DFT results

crystal & functional & remark & interlayer mass-transport rate per path, hopping mechanism, downward, at 25 °C [s⁻¹] & interlayer mass-transport rate per path, hopping mechanism, downward, at 100 °C [s⁻¹] & interlayer mass-transport rate per path, hopping mechanism, downward, at 250 °C [s⁻¹] & interlayer mass-transport rate per path, hopping mechanism, downward, at 400 °C [s⁻¹] \\
\hline
a single Bi adatom at an A step (with a square microfacet) of Co(0001) & transition-state theory on RPBE & the same calculation in r2SCAN+rVV10 missed its lab check on barriers & 1100 & 66000 & 7e+06 & 9.3e+07 \\